Computed values

Cd5MgAs4 in I41/a, temperature: 300 / Boltzmann equation in r²SCAN+rVV10 / orientation-averaged phonon thermal conductivity at 300 K from r²SCAN Boltzmann transport calculations 0.49 W m⁻¹ K⁻¹ / lattice contribution to the thermal conductivity along the least conducting axis at 300 K, calculated by solving the BTE with the r²SCAN functional 0.45 W m⁻¹ K⁻¹ / highest-to-lowest directional ratio of lattice thermal conductivity κ_l at 300 K obtained by solving the BTE with r2SCAN force constants 1.15 / mean fractional phonon linewidth ⟨Γ/ω⟩ at T = 300 K from vdW-corrected r²SCAN 5.3 % / relative coherence contribution to the lattice thermal conductivity at 300 K (dispersion-corrected r2SCAN) 51 %
CsLiZn2Br6 in P1 / r²SCAN+rVV10 / magnetic moment 0.0 μ_B/atom
TiSnF6 in C2 / DFT-PBEsol / theoretical E_gap 2.8 eV
La3ScAl2O9 in P-3c1 / DFT (r2SCAN) / magnetic moment 0.0 μ_B/atom
InRh2Sc(211) surface in P4/mmm / DFT (r2SCAN) / E_vac − E_F 4.2 eV
Sn2Sb in I41/amd / r²SCAN+rVV10 / majority-minus-minority spin polarisation of the current 0.00 % / root-mean-square band velocity at E_F 11.52 10⁵ m/s / ω_p,min over all directions 7.14 eV / ρ × λ 11.0 10⁻¹⁶ Ω m² / ρ × λ (best axis) 10.8 10⁻¹⁶ Ω m² / ρ_0λ along the worst transport axis 11.2 10⁻¹⁶ Ω m²
NaCs2P3O9 in R3 / DFT (r2SCAN) / magnetic moment 0.0 μ_B/atom
BiCdO3 in R3, wavelength: 430, thickness: 400, diameter: 20, bias: 0.8, gap: HSE06, bands: semilocal / HSE06, with r²SCAN's spin-orbit correction / theoretical bandgap of the photodiode absorber 1.75 eV
Rh5CsS8 in C2/m, temperature: 300 / DFT (r2SCAN) / c-axis phonon thermal conductivity κ_ph at T = 300 K (Boltzmann transport equation, r²SCAN meta-GGA) 1.65 W m⁻¹ K⁻¹
Sc2TeO6 in P42/mnm / DFT (r2SCAN) / r2SCAN high-frequency relative permittivity 4.14
Ni8O9 in R-3m, temperature: 300 / Boltzmann equation in PET-OMat, on a structure that the potential relaxed and DFT didn't / coherence fraction κ_C/κ_L at 300 K (MLIP, BTE) 5.34 % / four-phonon scattering fraction for heat-carrying phonons at 300 K (BTE, MLIP) 7.6 % / phonon mean-free-path at a normalised accumulated thermal conductivity of 0.5 at 300 K (Peierls–Boltzmann equation, ML interatomic potential) 56.2 nm / BTE-calculated a-axis lattice thermal conductivity κ_L at T = 300 K using a machine learning potential (MLP) 18.41 W m⁻¹ K⁻¹ / κ_ph,b (300 K, MLIP + BTE) 18.41 W m⁻¹ K⁻¹ / κ_ph ∥ c (300 K, BTE, ML potential) 18.27 W m⁻¹ K⁻¹
SmNdO3(0001) surface in R-3 / r²SCAN+rVV10 / specific surface energy 1.5 J m⁻²
BaI2O6 in Fdd2 / r²SCAN+rVV10 / ρ_calc 4.85 g/cm^3 / energy relative to competing phases 32 meV atom⁻¹ / E_coh 3.63 eV atom⁻¹ [experiment: BaI2O6 (C2/c): density 5.23 g/cm³ (293 K)]
GaMn3Ba2GeAs3 in P1 / DFT (r2SCAN) / bulk modulus B_0 48 GPa
thortveitite-type Sc2Ge2O7(110) surface / r²SCAN+rVV10 / specific surface energy 1.1 J m⁻²
trigonal YOF, element: F / an NMR calculation (GIPAW in PBEsol) / largest ¹⁹F CSA span (Ω) 80 ppm